DFT results

r2SCAN+rVV10 on rescaled PBEsol geometries run on TiN (space group Fm-3m), step along [011] on the (100) surface, unreconstructed, one layer high, from the vicinal (7 -1 1) surface with terraces 10.4 Å wide, lowest-energy edge termination in PBEsol at midway chemical potentials, whose least coordinated atom is N with 3 neighbours, with 0.5 more N atoms per period than the crystal and its terraces would have (remark: this method missed its lab check) finished: step formation energy per period (chemical potentials midway between the pure elements' limits) = 833 meV, step formation energy per length (chemical potentials midway between the pure elements' limits) = 278.2 meV/Å, step formation energy per period (Ti-rich, at pure Ti's chemical potential) = 1856 meV, step formation energy per period (N-rich, at pure N's chemical potential) = -190 meV
RPBE on rescaled PBEsol geometries run on CoSi2, open step along [11-2] on the (111) surface, fluorite structure, unreconstructed, terrace ending in a whole Si-Co-Si layer, one layer high, from the vicinal (132) surface with terraces 7.5 Å wide, second lowest-energy edge termination in PBEsol at midway chemical potentials, whose least coordinated atom is Si with 5 neighbours, stoichiometric (remark: the same calculation in r2SCAN+rVV10 missed its lab check) finished: step formation energy per period = 1510 meV, step formation energy per length = 228.9 meV/Å
LDA on rescaled PBEsol geometries run on Cu (space group Fm3̄m, cubic), ledge along [010] on the (100)-oriented surface, unreconstructed, one layer high, from the vicinal (301) surface with terraces 5.3 Å wide (remark: the same calculation in r2SCAN+rVV10 missed its lab check) finished: step formation energy per period = 341 meV, step formation energy per length = 96.5 meV/Å
r2SCAN+rVV10 on rescaled PBEsol geometries run on NiSi2, A step (close-packed, with a square microfacet) on the (111) surface, fluorite structure, unreconstructed, terrace ending in a whole Si-Ni-Si layer, one layer high, from the vicinal (223) surface with terraces 15.4 Å wide, second lowest-energy edge termination in PBEsol at midway chemical potentials, whose least coordinated atom is Si with 5 neighbours, with 1 more Si atom per period than the crystal and its terraces would have (remark: this method missed its lab check) finished: step formation energy per period (chemical potentials midway between the pure elements' limits) = 1077 meV, step formation energy per length (chemical potentials midway between the pure elements' limits) = 283.4 meV/Å, step formation energy per period (Ni-rich, at pure Ni's chemical potential) = 1349 meV, step formation energy per period (Si-rich, at pure Si's chemical potential) = 806 meV
RPBE on rescaled PBEsol geometries run on W (space group Im-3m), step along [1-10] on the (110) surface, unreconstructed, one layer high, from the vicinal (9 9 -2) surface with terraces 14.2 Å wide (remark: the same calculation in r2SCAN+rVV10 missed its lab check) finished: step formation energy per period = 932 meV, step formation energy per length = 206.0 meV/Å
DFT-PBEsol run on RuAl (space group Pm-3m), step along [1-10] on the (110) surface, unreconstructed, one layer high, from the vicinal (4 4 -1) surface with terraces 11.9 Å wide, second lowest-energy edge termination in PBEsol at midway chemical potentials, whose least coordinated atom is Ru with 7 neighbours, with 0.5 fewer Al atoms per period than the crystal and its terraces would have (remark: the same calculation in r2SCAN+rVV10 missed its lab check) finished: step formation energy per period (chemical potentials midway between the pure elements' limits) = 1619 meV, step formation energy per length (chemical potentials midway between the pure elements' limits) = 384.5 meV/Å, step formation energy per period (Ru-rich, at pure Ru's chemical potential) = 1312 meV, step formation energy per period (Al-rich, at pure Al's chemical potential) = 1926 meV
r2SCAN+rVV10 on rescaled PBEsol geometries run on Mo (space group Im3̄m, cubic), ledge along [010] on the (100)-oriented surface, unreconstructed, one layer high, from the vicinal (701) surface with terraces 10.9 Å wide (remark: this method missed its lab check; not converged with the slab's thickness or the k-mesh) finished: step formation energy per period = 14 meV, step formation energy per length = 4.6 meV/Å
r2SCAN+rVV10 on rescaled PBEsol geometries run on AlNi (space group Pm3̄m, cubic), step along [011] on the Al-terminated (100) surface, unreconstructed, one layer high, from the vicinal (2 -1 1) surface with terraces 4.0 Å wide, lowest-energy edge termination in PBEsol at midway chemical potentials, whose least coordinated atom is Al with 6 neighbours, stoichiometric (remark: this method missed its lab check) finished: step formation energy per period = 521 meV, step formation energy per length = 129.0 meV/Å
LDA on rescaled PBEsol geometries run on MoSi₂, ledge along [11̄0] on the (110)-oriented surface, C11b structure, unreconstructed, one layer high, from the vicinal (2 2 -1) surface with terraces 15.6 Å wide, lowest-energy edge termination in PBEsol at midway chemical potentials, whose least coordinated atom is Si with 5 neighbours, with 1 more Si atom per period than the crystal and its terraces would have (remark: the same calculation in r2SCAN+rVV10 missed its lab check) finished: step formation energy per period (chemical potentials midway between the pure elements' limits) = 162 meV, step formation energy per length (chemical potentials midway between the pure elements' limits) = 36.1 meV/Å, step formation energy per period (Mo-rich, at pure Mo's chemical potential) = 598 meV, step formation energy per period (Si-rich, at pure Si's chemical potential) = -274 meV
r2SCAN+rVV10 on rescaled PBEsol geometries run on Ru (space group P6₃/mmc, hexagonal), A-B-A-B sequence of close-packed steps on the (0001)-oriented surface, unreconstructed, one layer high, from the vicinal (01-19) surface with terraces 10.5 Å wide, mean of two alternating steps (remark: this method missed its lab check) finished: step formation energy per period = 618 meV, step formation energy per length = 228.9 meV/Å
r2SCAN+rVV10 on rescaled PBEsol geometries run on Ir (space group Fm3̄m, cubic), ledge along [010] on the (100)-oriented surface, unreconstructed, one layer high, from the vicinal (401) surface with terraces 7.7 Å wide (remark: this method missed its lab check) finished: step formation energy per period = 505 meV, step formation energy per length = 131.1 meV/Å
DFT-PBEsol run on Si₂W, ledge along [001] on the (110)-oriented surface, C11b structure, unreconstructed, one layer high, from the vicinal (210) surface with terraces 6.8 Å wide (remark: the same calculation in r2SCAN+rVV10 missed its lab check) finished: step formation energy per period = 1157 meV, step formation energy per length = 148.0 meV/Å
DFT-PBEsol run on Rh (space group Fm-3m), B step (close-packed, with a triangular microfacet) on the (111) surface, unreconstructed, one layer high, from the vicinal (775) surface with terraces 14.6 Å wide (remark: the same calculation in r2SCAN+rVV10 missed its lab check) finished: step formation energy per period = 520 meV, step formation energy per length = 194.8 meV/Å